{"compound": "LiCuCl2", "space_group": "R-3m", "system": "at 12 GPa", "method": "r2SCAN+D3(BJ)", "directionally averaged hole effective mass (harmonic mean) [m_e]": 1.314}
{"compound": "ScGe2SbS5", "space_group": "P3m1", "method": "rVV10", "directionally averaged hole effective mass (harmonic mean) [m_e]": 1.306}
{"compound": "GeBi4Te7", "space_group": "P-3m1", "method": "rev-vdW-DF2", "directionally averaged hole effective mass (harmonic mean) [m_e]": 0.086}
{"compound": "HfO2", "space_group": "Pca21", "system": "at 7.5 GPa", "method": "r²SCAN", "directionally averaged hole effective mass (harmonic mean) [m_e]": 1.979}